Calculated properties

1. TiSi(210) surface reaction SiBrI* → SiBr* + I* (Si-terminated slab, cell edges b < c < a): optB88-vdW//rev-vdW-DF2 (remark: the same calculation in rev-vdW-DF2 missed its lab check) forward barrier E_a,fwd, referenced to the adsorbed reactant 0.10 eV
2. boron nitride (F4̄3m), in shear on (111) along [1-10], other stresses relaxed: r2SCAN change in volume when sheared to 1.4% strain 0.0 %, change in volume when sheared to 3.5% strain 0.0 %, change in volume when sheared to 7% strain 0.1 %, change in volume when sheared to 10.5% strain 0.2 %, change in volume when sheared to 14% strain 0.3 %, change in volume when sheared to 17.5% strain 0.5 %
3. amorphous HfO₂ with 6.7 OH/nm², reaction [C2H3O2]* + Hf(MeCp)2Me(OMe) → Me* + [C2H3O2]Hf(MeCp)2(OMe)* (Hf(MeCp)2Me(OMe) = methoxo(methyl)bis(methylcyclopentadienyl)hafnium) at a full inhibitor layer of acetic acid (bound by AcOH + OH* → C2H3O2* + H2O; 6.7 per nm²), 1.19 nm² cell, gas at 10 Pa: transition-state theory on HSE06-D3(BJ)//r2SCAN+rVV10 (remark: not checked against measurements; one patch of a glass that a learned potential made; other bonds change too; the product can fall back, so it assumes a further step that takes 1 s; with estimated vibrations) log10 of the net rate per site in s⁻¹ at 150 °C, ignoring competing reactions -28.4, log10 of the net rate per site in s⁻¹ at 250 °C, ignoring competing reactions -26.2, log10 of the net rate per site in s⁻¹ at 350 °C, ignoring competing reactions -24.8
4. gas-phase dissociation InH3(NHMe2)⁻ (in loosely held pieces) → InH3⁻ + HNMe2: ωB97M-V//ωB97X-D3(BJ) (remark: not checked against measurements; the ion is at best metastable; a dipole-bound anion wouldn't show in this basis) energy of dissociation at 0 K 0.28 eV
5. otherwise bare Si(001)-(2×1), reaction SiHCl2* → SiHCl* + Cl* (decomposition of an adsorbed fragment; the group's Cl moves to a surface Si atom that is three or more bonds from its site, and its Si atom bonds to a surface Si atom that is two bonds from its site) at the two atoms of one dimer (Si-SiHCl2 and Si-H), 2.36 nm² cell: RPBE//r2SCAN+rVV10 (remark: not checked against measurements; a state with two lone dangling bonds may have a lower, spin-polarized form) net energy change on reaction, ΔE -0.29 eV
6. aluminum nitride (P6₃mc), wurtzite structure, in tension along [10-11], other stresses relaxed: r2SCAN true tensile stress σ at ε = 1% 3.16 GPa, true tensile stress σ at ε = 2.5% 7.89 GPa, true tensile stress σ at ε = 5% 15.6 GPa, true tensile stress σ at ε = 7.5% 23.0 GPa, true tensile stress σ at ε = 10% 29.7 GPa, true tensile stress σ at ε = 12.5% 35.7 GPa
7. 4H-silicon carbide, As-for-Si substitution next to the C self-interstitial, 4H polytype, charge 0, spin 1/2, on the hexagonal site of Si, about Cs symmetry, nucleus: C with 3 Si at 1.87 to 1.90 Å and 1 As at 1.90 Å, 3.0 Å from the atom with the most spin, mean of 2 alike: r2SCAN on HSE06 geometries Voronoi spin population of the atom 0.030 electrons
8. heavily Bi-doped Si₃Ge (P-4m2) with 6.25% substitution on the Ge sublattice (7.5×10²⁰ cm⁻³), ordered alloy, periodic array of neutral dopants, at the undoped r2SCAN lattice, no spin-orbit coupling: TASK on r2SCAN geometries (remark: not checked against measurements) rigid-band Fermi level above the CBM of the pristine host at the same electron density 0.456 eV, rigid-band density of states at the Fermi level of the undoped host at the same electron concentration 4e+21 per eV per cm³
9. Ti(CH3CH(CH3)OH)(CH3CH(CH3)O)(NH) adsorbed on N/Ti-terminated TiN(100): rev-vdW-DF2 (remark: this method missed its lab check; some starts fell apart, so it may be short-lived) formation energy E_f with respect to solid titanium and gaseous CH₄, H₂O, NH₃ and H₂ 1.03 eV
10. bare GaN(10-10), surface N atom (bonded to H and 3 Ga; level with the adsorbate-free surface's top heavy atom) beside reacted acetylacetone (enol) (split into C5H7O2 (on Ga) and H (on N)), coverage 1.01 per nm²: HSE06 ΔSCF on r2SCAN+rVV10 geometries (remark: its lab check passed, but had no case like this; other products may be lower) N 1s BE (vs. E_vac of the adsorbate-free surface, one-point calibration to experiment) 402.84 eV, N 1s BE shift from the substrate signal 1.06 eV
11. InGaZnO₄ (amorphous), O atom (neighbours Ga at 1.82 Å (which has 4 O), Zn at 1.97 Å (3 O), In at 2.09 Å (5 O); 2.41 Å from the defect) at an O vacancy (charge 0; the missing O was bonded to 1 In, 1 Ga and 1 Zn; nearest metals Zn at 1.7 Å, Ga at 1.7 Å, In at 2.5 Å, Ga at 2.6 Å and In at 2.9 Å), 1 eV broadening, energy scale calibrated to ZnO's measured peak: LAK with a full core hole on r2SCAN geometries (remark: such values missed their lab check; a learned potential made the glass; includes a lasting rearrangement of the glass) E_onset (O K-edge, σ = 0.25 Mb) 531.97 eV, centroid energy of the O K-edge absorption spectrum between 528 and 548 eV 538.50 eV, 1st peak energy in O K-XANES (of 2 peaks) 534.7 eV, O K-edge absorption peak energy (2nd of 2 peaks) 545.9 eV
12. aluminum (Fm3̄m), freestanding 0.4-nm-thick (100)-oriented thin film, 2 atomic layers: r2SCAN relaxed interlayer spacing d_1,2 (layers numbered from the top) 2.048 angstrom
13. bare (111) face of copper, reaction [C6H13S]* + Hf(NMe2)4 → NMe2* + [C6H13S]Hf(NMe2)3 (Hf(NMe2)4 = tetrakis(dimethylamido)hafnium) at a full inhibitor layer of hexanethiol (bound by HexSH → C6H13S* + ½ H2; 6.1 per nm²), 1.48 nm² cell, gas at 10 Pa: transition-state theory on optB88-vdW//r2SCAN+rVV10 (remark: not checked against measurements; a surface atom is drawn up, over an unknown barrier; an inhibitor lifts off the surface, over an unknown barrier; from a constrained structure, not a true saddle; the final products' energy is unknown; with estimated vibrations) log10 of the net rate per site in s⁻¹ at 150 °C, ignoring competing reactions -37.5, log10 of the net rate per site in s⁻¹ at 250 °C, ignoring competing reactions -31.4, log10 of the net rate per site in s⁻¹ at 350 °C, ignoring competing reactions -27.2
14. the gas-phase reaction Si(nPr)Cl3 + NH3 → SiCl3(NH2) + C3H8: transition-state theory on ωB97M(2)//PBE0-D3(BJ) (remark: not checked against measurements; the barrier from the reactants' complex may be much higher) log10 of the effective first-order rate constant in s⁻¹ for 100 Pa of coreactant at 200 °C -21.7, log10 of the effective first-order rate constant in s⁻¹ for 100 Pa of coreactant at 300 °C -17.5, log10 of the effective first-order rate constant in s⁻¹ for 100 Pa of coreactant at 400 °C -14.5
15. reaction TaI₅(g) + SiH₂Cl₂(g) → Ta(SiHCl₂)I₄(g) + HI(g): transition-state theory with Eckart tunneling on PBE0-D3(BJ)//ωB97X-D3(BJ) (remark: not checked against measurements) log10 rate constant (cm3 molecule-1 s-1, 100 °C, high-P limit) -28.0, log10 rate constant (cm3 molecule-1 s-1, 200 °C, high-P limit) -25.4, log10 rate constant (cm3 molecule-1 s-1, 300 °C, high-P limit) -23.6, log10 rate constant (cm3 molecule-1 s-1, 400 °C, high-P limit) -22.4
16. gas-phase reaction HCl + cyclo[CH2SiH2CH2SiH2] → CH3SiH2CH2SiH2Cl, second reactant: a molecular model of a carbosilane ring of two Si; surface modeled: a low-k organosilicate: ωB97X-D3(BJ) entropy change of the reaction at 298 K and 1 bar -115.0 J/(mol K), zero-point energy difference (products minus reactants) 16.8 kJ mol⁻¹